First-principles data

the reaction AlI3* → AlI2* + I* on Al-terminated θ-CuAl2(001) precovered with 21.9 Cu per nm², 1.46 nm² cell
functional: r2SCAN+rVV10//rev-vdW-DF2
remark: the same calculation in rev-vdW-DF2 missed its lab check on clean surfaces' barriers; the layer has a lower arrangement that the search missed; the surface itself rearranges; the layer rearranges into a lower form than its reference; the layer is metastable; no saddle was found on the path; a reactant or product has no intact minimum; the clean surface's value is doubtful; further bonds break past the saddle
ΔE_max of the proposed path (covered − clean surface, gas-phase reference): -1.96 eV

InGaZnO4 quenched into the amorphous state at 3 K ps⁻¹, O atom (bonded to 2 In and 2 Zn; 3.55 Å from the defect) at interstitial H (charge -1; as H on metal; nearest metals Zn at 1.8 Å, In at 2.0 Å, Zn at 2.1 Å, Ga at 3.1 Å and Ga at 3.4 Å)
functional: LAK on r2SCAN geometries
remark: such values missed their lab check; a learned potential made the glass; usually not the lowest form at this charge; includes a lasting rearrangement of the glass
NQCC C_Q for ¹⁷O: -1.47 MHz

amorphous In-Zn oxide (In:Zn = 1:2), Zn atom (bonded to 4 O; 3.85 Å from the defect) at an O vacancy holding one H (charge +1; as H on metal; the missing O was bonded to 1 In and 3 Zn; nearest metals Zn at 1.6 Å, Zn at 2.3 Å, In at 2.3 Å, Zn at 2.9 Å and Zn at 3.6 Å)
functional: HSE06 on r2SCAN geometries
remark: such values missed their lab check; a learned potential made the glass; includes a lasting rearrangement of the glass; the sign means little, as η is near 1
⁶⁷Zn NMR quadrupolar coupling parameter C_Q: -18.5 MHz

amorphous-phase HfSiO4, reaction Si-O + H2 → Si-H + H-O of one molecule with one Si-O bond, for one 1.62 Å Si–O bond chosen for a low-energy transition state, attacked Si bonded to 4 O, leaving O bonded to 1 Si and 2 Hf at 98° and 155° to that bond
functional: transition-state theory on r2SCAN+rVV10
remark: not checked against measurements; a learned potential made the glass; other bonds change too; the search is unsure in glasses with a metal; the attacked bond doesn't fully break; no tunnelling or back reaction
log10 of the rate constant in s⁻¹ from the pre-reaction complex at 400 °C: 3.1
log10 of the reaction rate per bond in s⁻¹ at 400 °C, in equilibrium with the gas at 1 bar: -4.8
log10 of the rate constant in s⁻¹ from the pre-reaction complex at 900 °C: 7.0
log10 of the reaction rate per bond in s⁻¹ at 900 °C, in equilibrium with the gas at 1 bar: 0.0

clean Cu(111), reaction Ru(EtCp)2 → Ru(EtCp)* + EtCp* (Ru(EtCp)2 = bis(ethylcyclopentadienyl)ruthenium) at a full inhibitor layer of 1-hexyne (bound by BuCCH → C6H9* + ½ H2; 6.1 per nm²), cell footprint 1.48 nm²
functional: r2SCAN+rVV10
remark: not checked against measurements; a structure isn't fully relaxed; a surface atom is drawn up, over an unknown barrier; from a constrained structure, not a true saddle; its electronic state is in doubt
TS energy relative to separated reactants: 5.82 eV
activation barrier from the adsorbed state: 6.23 eV
ΔETS = ETS(with inhibitor) − ETS(without inhibitor), best site on each surface: 5.95 eV

O vacancy with added H near the amorphous Al2O3/amorphous SiO2 interface, at a depth of 1.2 Å in amorphous Al2O3 from interface 1
functional: HSE06
remark: one site in one model; a nearby site is lower; a lower state of another sort isn't counted; includes a wider rearrangement of the stack; a lower structure may be missing; not checked against measurements
H binding energy with EF at midgap of a-Al2O3 (free-atom reference, positive = bound): 2.58 eV

H-transfer step from adsorbed Mo(CH2CHCHCH2) to the Mo(110) surface, Mo(CH2CHCHCH2)* → Mo(CH2CHCHCH)* + H*
functional: rev-vdW-DF2
remark: this method puts whole depositions too far uphill
surface reaction energy ΔE, each adsorbate in its own cell: -0.32 eV

gaseous PtOCl2⁻, doublet, anion of: dichlorooxoplatinum
functional: ωB97X-D3(BJ)
Hirshfeld charge of the platinum atom: 0.21 e
Hirshfeld charge of the oxygen atom: -0.36 e
net charge on each Cl atom from Hirshfeld population analysis: -0.42 e
Hirshfeld atomic spin population of platinum: 0.28
Hirshfeld atomic spin population of oxygen: 0.67
unpaired spin population on each chlorine from Hirshfeld analysis: 0.03